Within DFT-r2SCAN, Hf5As4 in P63/mcm, no. 193 is found to have a K0 of 141 GPa.